First-principles data

With r2SCAN, we obtain for MgCoPd6 [P4/mmm] a density of states within about 0.4 eV of the Fermi energy of 0.854 states/eV per atom, a spin polarization near the Fermi level of -27.13 % and a largest on-site spin moment of 2.235 μB. With PBEsol, we obtain for Y5LaSb6 [C2/m] a density of states within about 0.4 eV of the Fermi energy of 0.175 states/eV per atom, a Voigt–Reuss–Hill shear modulus of 35.66 GPa, a modulus of elasticity (Hill average) of 90.20 GPa, a Poisson's ratio (Hill) of 0.265, a longitudinal acoustic velocity (polycrystalline average) of 4.247 km/s and a polycrystalline transverse sound velocity of 2.402 km/s. Calculations on Au substituting for Rh in V7Rh [Im-3m] (1 in 4) with TM yield a density of states within about 0.4 eV of the Fermi energy of 1.228 states/eV per atom. Calculations on a Cu-on-Zn substitution (site 3 of 5) in InZn7Ca2 [C222] (substituted fraction x = 1/21) with HSE06 yield a density of states within about 0.4 eV of the Fermi energy of 0.367 states/eV per atom.